DFT results

Pd substituting for Ti in LiNbO3-type ZnTiO3 (space group R3c) (1 in 8) was studied in rev-vdW-DF2 (remark: doubtful: it includes the strain energy of another functional's geometry), where its substitution energy equals 8.51 eV.